First-principles data

At the r²SCAN level, CaHgC4 (P6/mmm) shows a computed band gap Eg of 0.0 eV. At the r²SCAN with independent particles and HSE06's gap level, Sb₂O₂BrCl (P1̄, No. 2) shows an α(350 nm) of 2.21 per μm. At the GGA-PBEsol level, La6Pb2HO (Fm-3m) shows a V/N of 26 A^3/atom. According to r²SCAN, rutile-type TaO₂ (type: anatase) has a relative energy of the anatase form of 29 meV per atom. According to r²SCAN+rVV10, LiAs₃O₄Cl₂ (Cc, No. 9) has a computed band gap Eg of 2.9 eV. According to r²SCAN, KCaCoH₆ (F4̄3m, No. 216) has an electronic contribution to the dielectric constant of 3.49, a frequency of the lowest-lying optic mode at the zone centre of 148 cm-1, a highest phonon frequency at Γ with the non-analytical term correction of 1822 cm-1 and an average polar-mode frequency ⟨ω⟩ of 162 cm-1. According to r²SCAN+rVV10, InCrBr₃ (C2/c, No. 15) has a maximum local magnetic moment of 3.48 μB, a spontaneous magnetization of 0.00 T and an energy of the lowest non-ferromagnetic order relative to the ferromagnetic state of -34 meV per magnetic atom. At the r²SCAN+rVV10 level, Sr2Lu5As5 (I4/mmm) shows a maximum local magnetic moment of 0.03 μB, a spontaneous magnetization of 0.02 T and a magnitude of the spin polarization at the Fermi level of 42 %. According to r²SCAN, LaIrSe (P4/nmm) (remark: the magnetic order is undecided) has a net spin moment of 0.3 μ_B/atom. According to r²SCAN, of the electrons alone, LiTlHfTe₃ (Cmcm, No. 63) has a real part of the refractive index of 3.423 and an optical anisotropy Δn of 0.577. At the GGA-PBE level, LiCdGaF₆ (P3̄1c, No. 163) shows a computed band gap Eg of 4.2 eV. At the r²SCAN+rVV10 level, LaNi₂Ge₂ (I4/mmm, No. 139) shows a calculated density of 7.79 g/cm^3, an energy above the convex hull of competing phases of -26 meV/atom, a cohesive energy of the solid of 5.15 eV/atom and a density of states at the Fermi energy of 0.78 per eV per atom.